DFT-PBEsol predicts that PbZnO₃ (R32, no. 155) (R32 configuration, 57% heteroatomic pairs) has a total-energy difference E − E(ordered R3c) of 11.88 meV/atom.